DFT results

Q: What does vdW-DF-C09 give for tetragonal CaHfIr2Nb (I-4m2)?
A: The volume is 20.8 A^3/atom.

Task: estimate the MACE-MPA-0 (machine-learned potential) result for monoclinic BaSr2Te4Zn (P2/m).
Answer: formation enthalpy -1.25 eV atom⁻¹

Task: estimate the DFT-HSE06 result for rhombohedral LiSbTe2 (R-3m).
Answer: formation enthalpy -0.49 eV atom⁻¹

Q: What does PET-OMat-S (machine-learned potential) give for monoclinic Sc2Se3 (C2/m)?
A: The G_VRH is 31.08 GPa, the polycrystalline Young's modulus (Hill) is 76.98 GPa, the energy relative to the R-3 phase is -15.72 meV atom⁻¹, the Poisson's ratio (Hill) is 0.238, the polycrystalline longitudinal sound velocity is 4.512 km/s and the S-wave velocity of the polycrystalline material is 2.645 km/s.

Task: estimate the DFT-r2SCAN result for PbSi3C3Sn (Pm) (on the lattice of GeSi3C3Sn).
Answer: mean density of states in a window of roughly ±0.2 eV centred on EF 0.172 states/eV per atom

Q: What does r2SCAN+D3(BJ) give for orthorhombic TiW2 (Cmmm) (keeping the W2Mo lattice)?
A: The mean density of states in a window of roughly ±0.2 eV centred on EF is 1.042 states/eV per atom.

Task: estimate the Stillinger-Weber (force field) result for rhombohedral Cd4S3Se2Zn (R3m).
Answer: lowest optical-branch frequency at the BZ center (negative for an imaginary mode) 47.79 cm⁻¹

Q: What does DFT-HSE06 give for monoclinic ordered Sc0.5Al0.5N (C2/m) (under uniaxial strain of +2% in the [100] direction, other dimensions fixed)?
A: The calculated electronic band gap is 1.86 eV.

Q: What does r2SCAN+rVV10 give for triclinic Br5ClInLi2Rb (P1) (at 4 GPa)?
A: The calculated electronic band gap is 3.72 eV.

Q: What does DFT-r2SCAN give for rhombohedral AlMg3O6Sc (R3m)?
A: The static k value is 10.2.

Q: What does rigid-ion Morse (force field) give for delafossite AlCuO2 (R-3m) (uniaxial strain ε = -2% along [0001])?
A: The strain energy Es is 10.04 meV atom⁻¹ and the σ_uniaxial (tensile > 0) is -16.71 GPa.

Task: estimate the DFT-r2SCAN result for hexagonal SZn (P6_3mc).
Answer: lowest optical-branch frequency at the BZ center (negative for an imaginary mode) 17.87 cm⁻¹, ε∞ (isotropic average) 5.427, n∞ (orientational average) 2.330 and linear birefringence (e-ray index minus o-ray index) 0.002
As measured, SZn (phase not stated) has an electronic permittivity of 5. As measured, SZn (wurtzite, P63mc) has a size of the birefringence of 0.004 (single crystal, at 1400 nm). As measured, SZn (zincblende, F-43m) has a refractive index of 2.37 (average index).